1. ordered CdSe0.4Te0.6 in #160: PW91 calculated HOMO-LUMO energy gap ΔEHL 0.137 eV
2. Ti3Mo4 in #12: PET-OMat-S (machine-learned potential) K0 178 GPa
3. Sr3SeTe2 in #187, neutral point defect V_Sr (next to 6 Te), cell size N_atoms = 24: r²SCAN (remark: doubtful: the moment doesn't fit the electron count, so bands are partly filled on this k-mesh) total spin moment ms of the cell 1.778 μB, largest on-site spin moment 0.147 μB
4. ordered Ta0.5Nb0.5As0.5P0.5 in #44, (010)-oriented surface, 6.8 Å thick: PBEsol N(E) within ~0.2 eV of EF 0.620 states/eV per atom
5. ordered Sc0.75Al0.125In0.125N in #25: r²SCAN average electron effective mass 0.30 m_0
6. ordered HfSnSe1.5S2.5 in #8, ultrathin sheet, 1 monolayer: PBE (remark: doubtful) ionization potential (IP) 6.5 eV
7. SnPbSi2Ge4 in I-4: PBEsol calculated band gap 0.0 eV
8. Cu6SeS5 in #156: PW91 N(E) within ~0.4 eV of EF 0.348 states/eV per atom
9. VCrO2Cl2, ultrathin sheet: r2SCAN+rVV10 calculated band gap 0.3 eV
10. In4Al2PSb5 in #156: PBEsol a-axis length 4.429 angstrom, c-axis length 22.00 angstrom
11. SnMoSeS3 in #6: MACE-MPA-0 (machine-learned potential) (remark: doubtful: it includes the strain energy of another functional's geometry) E_mix (ref. SnMoSe4 and SnMoS4, both P21/m) 2.628 meV/atom
12. CdZrO3 (cadmium zirconate) in #161, point defect Nb_Zr, 1 out of 6: PBEsol a-axis length 5.572 angstrom, c-axis length 14.28 angstrom, average distance from the dopant site to its 6 nearest neighbors 2.012 angstrom, relative variation of the volume per atom -0.799 %